DFT results

Sr2ScGaTe5 in Cmc21 by r2SCAN+rVV10 → m*h,b 0.84 m0, m*h,a 0.90 m0, effective mass of holes in the c direction 1.2 m0
Na3LiU3Se8 in R-3m by r2SCAN+rVV10 → hole effective mass in the ab plane 2.7 m0
Co2NpBr8 in C2/m by r2SCAN+U+rVV10 → m*h,b 0.97 m0, effective hole mass 17° away from the [101] direction 4.9 m0
Ba3(Te2O5)(TeO3)Br2 in Pnma by r²SCAN → m*h,b 2.1 m0, m*h,a 46 m0, effective mass of holes in the c direction 47 m0